Simulation summary

HSE06 hybrid DFT run on TiSi4C5 [Imm2] finished: formation energy = -0.22 eV atom⁻¹
r2SCAN meta-GGA run on Mg4Sb5As3 [P1] finished: formation energy = -0.28 eV atom⁻¹
r2SCAN meta-GGA run on OsCu5 [Cmmm] finished: formation energy = 0.28 eV atom⁻¹
r2SCAN meta-GGA run on AgAuS2 [C2/m] (remark: doubtful: it includes the strain energy of another functional's geometry) finished: formation energy = -0.14 eV atom⁻¹
AM05 run on coloradoite (HgTe) finished: formation energy = -0.21 eV atom⁻¹; vs measured: formation enthalpy -7.6 kcal/mol (298 K)
LAK run on Al2Ga2NAs3 [Cm] (remark: doubtful: it includes the strain energy of another functional's geometry) finished: formation energy = -0.42 eV atom⁻¹
DFT-LDA run on NaLuBi2O6 [R3] (remark: doubtful: it includes the strain energy of another functional's geometry) finished: formation energy = -2.07 eV atom⁻¹
DFT-LDA run on HfPtSi [F-43m] finished: formation energy = -1.04 eV atom⁻¹
LAK run on half-Heusler TaRuSb finished: formation energy = -0.48 eV atom⁻¹
rVV10 run on BiSc3S2Te4 [R3m] finished: formation energy = -1.07 eV atom⁻¹
r2SCAN+SOC run on Mg4Pt2GaGe [P-6m2] finished: formation energy = -0.66 eV atom⁻¹
r2SCAN+SOC run on CaPdCuGa [R3m] finished: formation energy = -0.51 eV atom⁻¹
DFT (PBEsol) run on In8P7As [R3m] finished: formation energy = -0.20 eV atom⁻¹
HSE06 hybrid DFT run on Hf2Zr2CN3 [P3m1] finished: formation energy = -1.55 eV atom⁻¹
SCAN+rVV10 run on Zr4CdSiC2 [P-6m2] (remark: doubtful: it includes the strain energy of another functional's geometry) finished: formation energy = -0.77 eV atom⁻¹
RPA@r2SCAN run on NbRhPb [F-43m] finished: formation energy = -0.23 eV atom⁻¹
AM05 run on Ga2Al5Sb7 [R3m] (remark: doubtful: it includes the strain energy of another functional's geometry) finished: formation energy = -0.12 eV atom⁻¹
r2SCAN meta-GGA run on KRhSe2 [R3m] finished: formation energy = -0.87 eV atom⁻¹
DFT (PBEsol) run on Sr6SnGeO2 [Fm-3m] finished: formation energy = -1.53 eV atom⁻¹
rSCAN run on Ca2CuB [R3m] finished: formation energy = 0.04 eV atom⁻¹
PET-OMat-S (machine-learned potential) run on InB3Sb4 [Cm] finished: formation energy = 0.46 eV atom⁻¹
DFT (PBEsol) run on TaIrCu4 [F-43m] finished: formation energy = -0.15 eV atom⁻¹
MACE-MPA-0 (machine-learned potential) run on ZrCu6Al [P4/mmm] finished: formation energy = -0.08 eV atom⁻¹
DFT-LDA run on TiSn2 [I4/mmm] (remark: doubtful: it includes the strain energy of another functional's geometry) finished: formation energy = -0.19 eV atom⁻¹